r2SCAN+rVV10 run on Na2BSO4F3 in P-1 finished: calculated minimum direct band gap = 6.96 eV
r2SCAN run on UMoSi in Pnma finished: formation energy = -0.4 eV per atom
r2SCAN run on LaSiO in P4/nmm, (1 0 2) surface plane (remark: perhaps lowered by a distortion) finished: surface energy γ = 0.2 J/m^2
r2SCAN run on Hf6Fe16Si7 in Fm-3m finished: E_form of the lowest-energy stoichiometric antisite pair = 0.42 eV
r2SCAN run on YTa3N6 (yttrium tantalum nitride) in P21/m, neutral N vacancy (V_N) finished: vacancy-induced change in total magnetic moment = 0.00 μB
r2SCAN+rVV10 run on Pb6Se5 (lead selenide) in C2/m, (1 0 -1) surface plane finished: surface energy γ = 0.3 J/m^2
r2SCAN run on Hf3C2O in P-3m1 finished: V/N = 12 Å^3/atom
r2SCAN run on CuTa2S4 (copper tantalum sulfide) in Pmc21 finished: shear modulus μ = 50 GPa, E = 127 GPa
r2SCAN run on Ti-Al compound Ti3Al5 in P4/mmm, without spin polarization finished: V/N = 16 Å^3/atom
r2SCAN run on La9Al5Se21 (lanthanum aluminum selenide) in R3, (11-20) surface plane finished: surface energy γ = 0.6 J/m^2
r2SCAN run on Zn2TiO4 (zinc titanium oxide) in I-42d, (0 0 1) surface plane finished: surface energy γ = 1.1 J/m^2
an optimally tuned hybrid with spin-orbit coupling run on Rb2CaH4 (rubidium calcium hydride) in I4/mmm finished: calculated Eg = 6.2 eV